Computed values

Y8ON3 (C222) by DFT-PBEsol → energy of formation -1.4 eV/atom
CsRbPdSe2 (Imm2) by DFT-PBEsol → energy of formation -0.9 eV/atom
TaSe4 (P4/mcc) by GAM (remark: doubtful: it includes the strain energy of another functional's geometry) → energy of formation -0.1 eV/atom
Ag2SiSTe2 (Cmc2_1) by DFT-PBEsol → energy of formation -0.1 eV/atom
Ca3Au2AgIn3 (P-62m) by hybrid DFT (HSE06) (remark: doubtful: it includes the strain energy of another functional's geometry) → energy of formation -0.6 eV/atom
Rh3Si (I4/mcm) by MACE-MPA-0 (machine-learned potential) → energy of formation -0.5 eV/atom
La2SeSTe4 (Amm2), sheet, 1 layer by MS0 (remark: doubtful: it includes the strain energy of another functional's geometry) → energy of formation -1.4 eV/atom
Ca4MgTe5 (Immm) by DFT-PBEsol → energy of formation -1.5 eV/atom
Zr2AuAl2 (P4/mbm) by DFT-PBEsol → energy of formation -0.6 eV/atom
Ga2Al2BN5 (Imm2) by SCAN+rVV10 (remark: doubtful: it includes the strain energy of another functional's geometry) → energy of formation -1.0 eV/atom
Sc6FeSe2 (P-62m) by DFT-PBEsol → energy of formation -0.8 eV/atom
ordered Sn0.5Ge0.5Te (R3m), 2D sheet, 1-layer-thick film by rev-vdW-DF2 → energy of formation 0.0 eV/atom
Cd2Zn5S5Se2 (R3m) by hybrid DFT (HSE06) (remark: doubtful: it includes the strain energy of another functional's geometry) → energy of formation -0.9 eV/atom
CoNi2Sb (P4/mmm) by r²SCAN+rVV10 → energy of formation 0.0 eV/atom
MgZn2Cd3S2Se4 (Cm) by DFT (LDA) (remark: doubtful: it includes the strain energy of another functional's geometry) → energy of formation -0.7 eV/atom
Co4CuSe8 (F-43m) by DFT-PBEsol → energy of formation -0.3 eV/atom